TaW2Si6 (#69) was studied in PET-OMAD-S (machine-learned potential) (remark: without LO-TO splitting), where its highest phonon wavenumber at q = 0 (without LO–TO splitting) equals 402 cm-1.
NbTl2FrS4 (#121) (uniaxial ε_[110] = +1.6%, ε_⊥ = 0) was studied in r²SCAN (remark: without LO-TO splitting), where its highest phonon wavenumber at q = 0 (without LO–TO splitting) equals 416 cm-1.
Within r²SCAN, ordered InP0.125As0.875 (#160) (remark: without LO-TO splitting) is found to have a highest phonon wavenumber at q = 0 (without LO–TO splitting) of 317 cm-1.
IrHfGe2 (#129) was studied in r²SCAN (remark: without LO-TO splitting), where its highest phonon wavenumber at q = 0 (without LO–TO splitting) equals 241 cm-1.
CuSnBi (F-43m) (at 1.5 GPa) was studied in PET-OMAD-S (machine-learned potential) (remark: without LO-TO splitting), where its highest phonon wavenumber at q = 0 (without LO–TO splitting) equals 114 cm-1.
Al2CuTi (#99) was studied in PBEsol (remark: without LO-TO splitting), where its highest phonon wavenumber at q = 0 (without LO–TO splitting) equals 320 cm-1.
Within HSE06, W4ZrSc (#216) (biaxially strained by -0.75% in the (111) plane) (remark: without LO-TO splitting) is found to have a highest phonon wavenumber at q = 0 (without LO–TO splitting) of 257 cm-1.
Within rVV10, BiAs3S2Te4 (#160) (in the BiSb3S2Te4 lattice) (remark: without LO-TO splitting) is found to have a highest phonon wavenumber at q = 0 (without LO–TO splitting) of 199 cm-1.
Nb2Ba2O7 (#12) (P = 16 GPa) was studied in PBEsol (remark: without LO-TO splitting), where its highest phonon wavenumber at q = 0 (without LO–TO splitting) equals 829 cm-1.
Within HSE06, Zn5STe4 (R3m) (remark: without LO-TO splitting) is found to have a highest phonon wavenumber at q = 0 (without LO–TO splitting) of 305 cm-1.
Ga2AgZr (#123) was studied in HSE06 (remark: without LO-TO splitting), where its highest phonon wavenumber at q = 0 (without LO–TO splitting) equals 220 cm-1.
Within PBEsol, β-MnNi (remark: without LO-TO splitting) is found to have a highest phonon wavenumber at q = 0 (without LO–TO splitting) of 256 cm-1.